First-principles data

According to r²SCAN with HSE06 band edges, a vanadium atom occupying a Ga lattice site in ZnInGaO4 (zinc indium gallium oxide) in R3m (in the growth that favours it most, with chemical potentials relative to the elements of -3.46 eV for V and -2.04 eV for Ga) (remark: not checked against measurements) has an energy of formation for net charge +2 with the electron chemical potential at the VBM of -3.79 eV, an energy of formation for net charge +1 with the electron chemical potential at the VBM of -2.09 eV, an energy of formation for net charge 0 with the electron chemical potential at the VBM of 0.56 eV and a formation energy (E_F = E_g/2) of -0.77 eV. According to PBEsol + defect scattering theory, oxygen displaced off-center from the aluminum lattice site in Mo-Al compound Mo3Al in Pm-3n (remark: not checked against measurements) has a specific residual resistivity (dilute limit) of 30.3 μΩ cm per at.%. At the RPBE level, a Si dangling bond (backed by two Si and one Ge) near the interface of HfO2/SiO2 on Si0.5Ge0.5(001) strained to Si (0.6 Å into the Si0.5Ge0.5 from interface 4, the lower (001) face of Si0.5Ge0.5 against SiO2, total charge 0, reaction: Si• + H2 → Si-H + H) (remark: one path at one site in one model; the released atom ends up bonded, not free; the same calculation in HSE06 missed its lab check) shows an activation barrier in the forward direction of 1.07 eV. According to one-shot HSE06 on r²SCAN+rVV10 orbitals and geometries, a polar o-phase (Pca21) Hf0.5Zr0.5O2 (110) film with 6 layers of metal ions and vacuum on both sides (polar axis c, Hf and Zr in alternate planes, bare) (remark: not checked against measurements; the k-mesh can miss a band edge) has a VBM depth below the mean vacuum level of the two faces of 6.62 eV, an EA (average of both surfaces) of 1.38 eV and a calculated bandgap (counting any surface states) of 5.2 eV. At the RPBE//rev-vdW-DF2 level, the fragmentation of BH2N(C(CH3)(NCH(CH3)2))(CH(CH3)2) adsorbed on Cu(111) into the surface species BH2 and N,N'-diisopropylacetamidinate (iPr-amd: N,N'-diisopropylacetamidinate) (remark: the reactant is unbound in this method, so this means little) shows an energy barrier for the surface reaction from the adsorbed initial state of 1.34 eV. According to ωB97M-V/SMD//B3LYP-D4, the aqueous oxidation of the Si-Si bond of SiH(OH)-SiH2 in the ring SiH(OH)(SiH2)4 (a cluster model of amorphous silicon) by HO2⁻ (3 further explicit waters, etchant at 1 mol/L, multistep oxidation) (remark: this method missed its lab check; the change with temperature is unreliable) has a Gibbs free energy barrier at 80 °C (largest rise from the reactants or any preceding minimum) of 27.2 kJ mol⁻¹ and a log10 of the reaction rate per bond in 1/s from the Eyring equation at 80 °C with 1 M etchant of 8.8. At the PBEsol ΔSCF on r²SCAN+rVV10 geometries level, a Si atom (in ClH2OSi; bonded to H, O and Cl, and to O of the surface) of the adsorbed product of the step O-SiHCl2* + H2O → O-SiHCl(OH)* + HCl (earlier: SiHCl3 binds at O-H and loses Cl as HCl) on amorphous SiO2 surface with OH at an areal density of 4.1 nm⁻² (coverage 0.69 per nm²) (remark: its lab check passed, but had no case like this; one small patch, and a learned potential made the glass; the surface is metastable, as it has a lower form; the product may have lower forms) shows a Si 2p3/2 binding energy (referenced to the vacuum level of the adsorbate-free surface, calibrated to one measured line) of 108.35 eV and a Si 2p3/2 core-level shift with respect to the substrate line of -0.24 eV. According to DFT (r2SCAN), an In atom (bonded to 6 O at 2.04 to 2.34 Å) in amorphous InGaZnO_x (In/Ga/Zn molar ratio 2/1/1) (defect-free, quenched sample 4) (remark: such values missed their lab check, which had only other elements; a learned potential made the glass; the sign means little, as η is near 1) has a quadrupole coupling constant C_Q of ¹¹⁵In of 156 MHz and a η (EFG) of 0.94. According to DFT (r2SCAN), a Ga atom (bonded to 4 O; 2.95 Å from the defect) at an O vacancy holding one H (charge -1; as H on metal; the missing O was bonded to 1 In, 1 Ga and 1 Zn; nearest metals Ga at 1.7 Å, In at 2.1 Å, Zn at 2.5 Å, Ga at 2.9 Å and Ga at 3.1 Å) in amorphous InGaZnO_x (In/Ga/Zn molar ratio 1/2/1) (remark: not checked against measurements; a learned potential made the glass; it may ionize in a larger cell; metals trap two of the electrons, and in HSE06 such forms are almost never as stable as charge +1; without the cell's charged background, about 0.2 eV higher per unit of positive charge; with the core hole its sign may differ) has an initial-state Ga 1s core-level shift (CLS) from the mean Ga binding energy in the defect-free film of -0.08 eV and an initial-state contribution to the Ga 1s binding energy shift, referenced to the same atom with no defect present of -0.15 eV. According to hybrid DFT (HSE06), a polar-face SiO2/4H-SiC structure with one Si atom near the interface replaced by C (5.8 Å into the 4H-SiC from interface 1, the Si face, (0001), of 4H-SiC against SiO2, at a site bonded to 4 C, Fermi level at the VBM of 4H-SiC, against graphite and Si) (remark: one site in one model; not checked against measurements) has a formation energy for a defect charge of +1 of 3.67 eV and a formation energy for a defect charge of 0 of 3.47 eV. According to DFT (r2SCAN), a free-standing (100) slab, 0.66 nm thick, of CoSi (cobalt silicide) in P213 (12 atomic layers, both faces Co/Si-terminated and cut 0.87 Å above the next Co/Si layer, 300 K, current along the more conductive in-plane <100> axis, by projection on atomic spheres) (remark: magnetic here, unlike the bulk, perhaps spuriously; functionals differ widely on its moments) has a layer-resolved ballistic conductance fraction (layer 7 from the top, Si plane) of 1.1 %, a layer-resolved ballistic conductance fraction (layer 8 from the top, Co plane) of 10.8 %, a layer-resolved ballistic conductance fraction (layer 9 from the top, Co plane) of 18.6 %, a layer-resolved ballistic conductance fraction (layer 10 from the top, Si plane) of 3.2 %, a layer-resolved ballistic conductance fraction (layer 11 from the top, Si plane) of 2.0 % and a layer-resolved ballistic conductance fraction (layer 12 from the top, Co plane) of 15.6 %. According to scalar-relativistic ωB97M-V, an isolated pair of neutral Ru and Au atoms (lowest electronic state found, relative to the separate atoms) (remark: not checked against measurements) has a two-body interaction energy at 0.9 Å separation of 428.9 eV, a two-body interaction energy at 1 Å separation of 261.6 eV, a two-body interaction energy at 1.1 Å separation of 162.8 eV, a two-body interaction energy at 1.2 Å separation of 103.1 eV, a two-body interaction energy at 1.3 Å separation of 66.03 eV and a two-body interaction energy at 1.4 Å separation of 42.25 eV. According to HSE06 (relaxed in HSE06), N on O's site in amorphous In-Ga-Zn oxide (In:Ga:Zn = 3:1:2) (at an O site originally bonded to Zn at 1.94 Å, Ga at 1.95 Å, Zn at 2.06 Å, In at 2.24 Å) (remark: a learned potential made the glass; not checked against measurements, and a related check on crystals missed; one site in one model; may include the glass's own relaxation) has an effective correlation energy U_eff of -1.01 eV. According to DFT (LDA), an R-type H-MoTe2 homobilayer undergoing interlayer translation from AbA BcB to AbA CaC registry (at +4% biaxial strain, sites lettered from the bottom, anions in capitals) (remark: not checked against measurements) has a C11 (2D, monolayer) of 70.8 N/m and a C12 (2D, monolayer) of 17.0 N/m. According to DFT-PBEsol, t-ZrO2 (space group P42/nmc) co-doped with 6.25% Y and 3.12% Si on cation sites plus 1.56% compensating V_O per O site (stress-free, one quasi-random Zr29Y2SiO63 cell) (remark: not checked against measurements) has a pseudocubic lattice parameter, shortest axis of 5.082 Å, an intermediate pseudocubic lattice parameter of 5.104 Å and a maximum pseudocubic lattice parameter of 5.170 Å. At the hybrid DFT (HSE06) level, a Co atom occupying an Al lattice site (CoAl) in zincblende AlAs in F-43m (in its lowest form at each charge) (remark: not checked against measurements) shows a (0/-) defect level above the top of the valence band of 0.26 eV, a pressure coefficient of ε(0/-1) − E_V of 8 meV/GPa and a pressure dependence of the (0/-1) level depth below E_C, d(E_C − E_T)/dP of -29 meV/GPa. At the r²SCAN+rVV10//rev-vdW-DF2 level, VF4 (vanadium fluoride) in P21/c (remark: not checked against measurements; has imaginary modes; open d shells are described poorly without a U) shows a Gibbs free energy of formation at 200 °C from solid V and F2 gas at 1 bar (harmonic approximation) of -2.816 eV per atom, a Gibbs free energy of formation at 300 °C from solid V and F2 gas at 1 bar (harmonic approximation) of -2.752 eV per atom and a Gibbs free energy of formation at 400 °C from solid V and F2 gas at 1 bar (harmonic approximation) of -2.690 eV per atom. According to harmonic transition-state theory on r²SCAN+rVV10//rev-vdW-DF2, the reaction CoCp(CO)2* + O* → CoCp(CO)* + CO2* on Co(0001) (remark: the same calculation in rev-vdW-DF2 missed its lab check on barriers; its magnetic state may differ from rev-vdW-DF2's; only an estimate, as no saddle converged) has a log10 of the forward reaction rate per site in s⁻¹ at unit coverages and 200 °C of 4.7, a log10 of the forward reaction rate per site in s⁻¹ at unit coverages and 300 °C of 6.2, a log10 of the forward reaction rate per site in s⁻¹ at unit coverages and 400 °C of 7.3 and a log10(k_rev/s⁻¹) at 300 °C, per site at unit coverages of 11.5. According to a collision-limit estimate on CCSD(T)//PBE0-D3(BJ), the gas-phase reaction Ag(OH) → Ag + OH (remark: not checked against measurements) has a log10 of an upper bound on the high-pressure rate constant in s⁻¹ at 200 °C of -10.5, a log10 of an upper bound on the high-pressure rate constant in s⁻¹ at 300 °C of -6.0 and a log10 of an upper bound on the high-pressure rate constant in s⁻¹ at 400 °C of -2.8. According to PBE0-D3(BJ)//ωB97X-D3(BJ), gas-phase CO⁺ production via e⁻ + HNCO → CO⁺ + NH + 2e⁻ (parent molecule: isocyanic acid) has a thermochemical threshold at 0 K of 18.03 eV. According to r²SCAN with HSE06 band edges, a Cr atom occupying a Mg lattice site (CrMg) in MgAl2O4 spinel (remark: less sure for a partly filled d or f shell; an unsure finite-size correction; the carriers may be the host's own; a charge may not be stable; the host's gap may be too narrow; this method missed its lab check) has a (3+/2+) defect level above the top of the valence band of 0.55 eV and a (3+/2+) defect level below the bottom of the conduction band of 6.63 eV. At the rev-vdW-DF2 level, an interstitial nitrogen impurity just beneath the (0001) face of ruthenium (the most weakly bound atom of an adsorbed layer of 10.5 N atoms/nm² (6 per cell), with the others left on the surface, most stable site 2.15 to 4.3 Å deep) shows a lowest of the three vibrational frequencies of N (host atoms fixed) of 449 cm-1, a frequency ν of the second stiffest of the three localized N modes with the host held fixed of 501 cm-1 and a highest of the three vibrational frequencies of N (host atoms fixed) of 511 cm-1. According to HSE06 on r²SCAN geometries, an O atom (bonded to 3 In and 1 Ga; 2.71 Å from the defect) at an O vacancy holding two H (charge +2; as one H on metal and a hydroxyl; the missing O was bonded to 1 In and 2 Ga; nearest metals Ga at 1.7 Å, Ga at 2.2 Å, In at 2.4 Å, In at 3.2 Å and Ga at 3.4 Å) in a-InGaO (In:Ga = 3:1) (remark: such values missed their lab check; a learned potential made the glass; includes a lasting rearrangement of the glass) has an electric quadrupole coupling constant C_Q of the O-17 nucleus of 2.13 MHz. At the a mean-field microkinetic model on rev-vdW-DF2 (worse than guessing on published processes) level, thermal ALD of Al3Sc on Al/Sc-terminated Al3Sc(111) from Sc(Me-amd)3, then AlH3(N(CH3)3) (doses: 10 Pa for 2 s then 100 Pa for 10 s, with 5 s purges, Me-amd: N,N'-dimethylacetamidinate) (remark: this model missed its lab check; the precursor already loosens a ligand as it lands; the model has no sink for the precursor's carbon, so any that stays limits growth; saturation is unsure, as dense layers rebuild the surface; the cycles deposit an excess of the co-reactant's metal, with solid AlN favoured; the co-reactant alone keeps depositing its own metal; the cycles swing, perhaps falsely, and their mean is taken) shows a net growth per cycle (GPC) of Al at 400 °C of 390 atoms/nm² and a net growth per cycle (GPC) of Sc at 400 °C of 0.00 atoms/nm². According to RPBE//rev-vdW-DF2, the reaction TiI4(g) + 4/3 SiH3N(CH3)2(g) → TiSi(s) + 1/3 SiI4(g) + 4/3 HN(CH3)2(g) + 8/3 HI(g), per TiI4 consumed (remark: this method missed its lab check, putting depositions too far uphill) has an electronic contribution to the reaction energy of 2.19 eV, a Gibbs reaction energy at 200 °C, all gases at 1 bar each of 1.05 eV, a Gibbs reaction energy at 300 °C, all gases at 1 bar each of 0.83 eV and a Gibbs reaction energy at 400 °C, all gases at 1 bar each of 0.60 eV. According to ωB97X-D3(BJ), gaseous HNO⁻ (doublet, anion of: nitroxyl) has a d(N–O) of 1.319 Å, a d(N–H) of 1.050 Å and a H–N–O angle of 106 degrees. At the ωB97X-D3(BJ) level, gaseous Ru(CO)4(PF3) (name: tetracarbonyl(trifluorophosphine)ruthenium) shows a zero-point energy of 1.209 eV. According to CCSD(T)//PBE0-D3(BJ), the gas-phase reaction SnMe3Et → SnHMe3 + C2H4 (remark: not checked against measurements) has a ΔH_298K for the reaction of 105.6 kJ mol⁻¹. According to r²SCAN+rVV10//rev-vdW-DF2, CH2CH(a) → CH2C(a) + H(a) on the Al-terminated (001) face of θ-CuAl2 (remark: the same calculation in rev-vdW-DF2 missed its lab check) has an energy barrier for the surface reaction from the adsorbed initial state of 1.35 eV. According to one-shot HSE06 on r²SCAN+rVV10 orbitals and geometries, a free-standing (001) film of 12 cation layers cut from tetragonal (P42/nmc) HfO2 (indexed on a 3.6 × 3.6 × 5.2 Å cell, bare) (remark: not checked against measurements; the k-mesh can miss a band edge) has a mean electron affinity χ of the two faces, referenced to the bulk conduction band minimum of 2.75 eV. According to r²SCAN+rVV10 on r²SCAN geometries, an extra Ru atom in amorphous sp²-bonded BN (mean over cells' lowest sites) (remark: not checked against measurements; the glass is a bond-switching model) has a (+/0) defect level above the top of the valence band of 0.90 eV and a (0/-) defect level above the top of the valence band of 1.67 eV. According to RPBE on r²SCAN geometries, a Ti atom occupying a Ni lattice site (TiNi) in NiSi (nickel silicide) in Pnma (remark: not checked against measurements) has a dissolution energy of Ti with elemental bulk Ti and Ni as reference states of 1.19 eV.